Calculated properties

rhombohedral Ta2W3S9Se (R3m) by r2SCAN+rVV10+SOC -> DOS near EF (about ±0.4 eV) 0.260 states/eV per atom
CsFeF4 (Pbcm) by DFT (PBEsol) (remark: not the ground state) -> maximum site-projected spin moment 4.005 μ_B
orthorhombic TiRu3Al2 (Cmmm) by r2SCAN-L -> calculated bandgap 0.00 eV
tetragonal RhNiAl2 (P4/mmm), Si-for-Al substitution (site 1 of 2), sublattice concentration 1/12 by DFT (PBEsol) -> substitution energy 0.48 eV
Ag3Cu (P-6m2), Ni substituting for Cu, 1 in 9 by DFT (r2SCAN) -> DOS near EF (about ±0.4 eV) 0.302 states/eV per atom
tetragonal ReGa3 (P4_2/mnm) by BEEF-vdW -> DOS near EF (about ±0.4 eV) 0.504 states/eV per atom
tetragonal Mn2Zr2CGe2 (I4/mmm) by DFT (r2SCAN) -> DOS near EF (about ±0.4 eV) 0.449 states/eV per atom, spin polarization ratio near the Fermi energy -10.50 %, maximum site-projected spin moment 3.038 μ_B
trigonal Sc2ZrN3 (P-3m1), (10-10)-oriented surface, 11.0 Å thick by hybrid DFT (HSE06) -> WF 4.04 eV
MnFeSi (P-62m) by PBEsol+DMFT -> highest long-lived on-site d-electron moment in the paramagnetic (PM) phase 2.562 μ_B, largest unscreened (instantaneous) d-shell local moment 2.957 μ_B
tetragonal Ti2Pt2AlSb (I-42d) by DFT (r2SCAN) -> ΔEf -1.02 eV/atom
cubic Mg2NiCu (Fm-3m), (110)-oriented surface, 6.5 Å thick by r2SCAN+rVV10 -> DOS near EF (about ±0.2 eV) 0.502 states/eV per atom
orthorhombic CaY2Se4 (Imma), (110)-oriented surface, 14.5 Å thick by DFT (PBEsol) -> ionization energy 5.22 eV
Zr2PtSi2Ge, thin film exposing the (100) face, approximately 8 Å thick, indexed in the unit cell of the ordered structure by hybrid DFT (HSE06) -> calculated bandgap 0.00 eV
monoclinic Sr2Bi2O2S3 (C2/m), (010)-oriented surface, 5.9 Å thick by DFT (r2SCAN) -> surface formation energy 0.93 J m-2
trigonal Ba3Ti2MnO9 (P-3m1), neutral O vacancy (next to 1 Mn and 1 Ti), cell size N_atoms = 30 by DFT (PBEsol) -> net spin magnetic moment per cell 8 μ_B, maximum site-projected spin moment 3.133 μ_B
orthorhombic ordered Mg0.2Cd0.4Hg0.4S (Imm2), (100)-oriented surface, 6.2 Å thick by HSEsol -> ionization energy 6.08 eV
tetragonal Sc10Ag8TlCd (I4/mmm) by DFT (r2SCAN) -> ΔEf -0.30 eV/atom
orthorhombic CuRhSnSe4 (Imma), Ir-for-Rh substitution, sublattice concentration 1/4 by hybrid DFT (HSE06) -> calculated largest energy gap near the Fermi level 0.866 eV, calculated electronic gap between occupied and empty levels 0.866 eV
tetragonal BaPt4In6 (I-42m), (001)-oriented surface, 14.9 Å thick by optB88-vdW -> WF 3.78 eV
MgRh2Bi4 (R-3m), (10-11) surface, 3.9 Å film by DFT (PBEsol) -> DOS near EF (about ±0.2 eV) 0.853 states/eV per atom
hexagonal Sc3CoIn (P6_3/mmc), (10-10)-oriented surface, 5.9 Å thick by PET-OMat-S (machine-learned potential) -> surface formation energy 0.83 J m-2
orthorhombic Hf2ZrN4 (Cmcm), neutral N vacancy (next to 3 Hf and 2 Zr), cell size N_atoms = 42 by r2SCAN+D3(BJ) (remark: doubtful) -> net spin magnetic moment per cell 0.108 μ_B, maximum site-projected spin moment 0.005 μ_B
tetragonal Cu2ZnSnS4 (I-42m), Ru-for-Cu substitution, sublattice concentration 1/8 by DFT (r2SCAN) -> cell parameter a 5.418 angstrom, cell length c 10.91 angstrom, average distance from the dopant site to its 4 nearest neighbors 2.364 angstrom, ΔV_atom/V_atom 1.052 %
monoclinic IrSnTe4 (C2/m), (010)-oriented surface, 6.1 Å thick by DFT (PBEsol) -> surface formation energy 0.67 J m-2
Ba2Zn2O2SeTe (P3m1), I substituting for Se, 1 in 4 by HLE16 (remark: doubtful) -> calculated largest energy gap near the Fermi level 0.687 eV
hexagonal SrHfCu4Al2 (P-6m2), Au-for-Cu substitution (7-fold site), sublattice concentration 1/16 by r2SCAN-L (remark: doubtful: it includes the strain energy of another functional's geometry) -> substitution energy -0.66 eV
ScIrRuAs2 (F222) by PBEsol+DMFT -> highest long-lived on-site d-electron moment in the paramagnetic (PM) phase 0.029 μ_B, largest unscreened (instantaneous) d-shell local moment 1.431 μ_B, mass enhancement factor 1.043
rhombohedral ZrBrCl (R3m), free-standing 2D crystal, layer number N = 1 by rVV10 -> CBM effective mass 0.89 mₑ
monoclinic SnWMoSe6 (Cm) by rev-vdW-DF2 -> DOS near EF (about ±0.4 eV) 0.350 states/eV per atom
monoclinic ordered Sc0.125In0.375Ga0.5N (Pm), C-for-N substitution (site 8 of 8), sublattice concentration 1/16 by SevenNet-l3i5 (machine-learned potential) -> substitution energy 2.34 eV
orthorhombic YSc3Ge8 (C222) by r2SCAN+SOC -> DOS near EF (about ±0.4 eV) 0.385 states/eV per atom
cubic CaHe2ZrF6 (Fm-3m), neutral Zr vacancy, cell size N_atoms = 40 by DFT (r2SCAN) (remark: doubtful: the cell's symmetry or starting geometry may have kept it from a lower structure) -> average nearest-neighbor outward relaxation at the defect site -0.139 angstrom, maximum host-atom displacement 0.139 angstrom